Simulation summary

Compound & Case & Method & Remark & Potential energy V (zero for the slab at rest with the projectile far away) [eV] \\
\hline
bare monoclinic HfO2(-111) & one impact of a neutral 25 eV Ar atom, incident at 30° from the normal, on a line that passes 0.55 Å from Hf 1.2 Å below the top and 1.68 Å from O 0.6 Å below the top, slab at 0 K, at the moment of the greatest force on the projectile & RPBE on r2SCAN geometries & not checked against measurements; one trajectory, not a mean & 19.84 \\
α-cristobalite SiO2(101) with 4.9 Cl per nm² & one impact of a neutral 25 eV Ar atom, incident along the normal, aimed at a point 0.1 Å from the highest Si atom, on a line that passes 0.79 Å from Cl 1.9 Å above the top and 0.10 Å from Si at the top, slab at 0 K, at the moment of the greatest force on the projectile & r2SCAN+rVV10 on r2SCAN geometries & not checked against measurements; one trajectory, not a mean & 10.61 \\
Si(100)-(2×1), with one Br on each dimer atom & one impact of a neutral 50 eV Ar atom, incident along the normal, aimed at a point 0.1 Å from the highest Si atom, on a line that passes 0.77 Å from Br 2.1 Å above the top and 0.10 Å from Si at the top, slab at 0 K, at the moment of the greatest force on the projectile & r2SCAN & not checked against measurements; one trajectory, not a mean & 25.80 \\
clean (100)-oriented tungsten surface & one impact of a neutral 25 eV He atom, normal incidence, aim line 1.86 Å off one topmost W and 1.91 Å off a second topmost W, 0 K, frame of greatest force on the projectile & r2SCAN+rVV10 on r2SCAN geometries & not checked against measurements; one trajectory, not a mean & 22.28 \\
rearranged form of amorphous Si3N4 with NH2 and NH & one impact of a neutral 25 eV H atom, incident along the normal, on a line that passes 1.12 Å from N 4.2 Å below the top and 0.41 Å from Si 5.2 Å below the top, slab at 0 K, at the moment of the greatest force on the projectile & RPBE on r2SCAN geometries & not checked against measurements; one trajectory, not a mean; a learned potential made the glass & 18.35 \\
bare amorphous Al2O3 & one impact of a neutral 25 eV Ar atom, incident along the normal, aimed at a point 0.1 Å from the middle of the widest gap between the top atoms, on a line that passes 0.60 Å from O 1.6 Å below the top and 1.78 Å from Al 1.7 Å below the top, slab at 0 K, at the moment of the greatest force on the projectile & r2SCAN+rVV10 on r2SCAN geometries & not checked against measurements; one trajectory, not a mean; a learned potential made the glass & 8.26 \\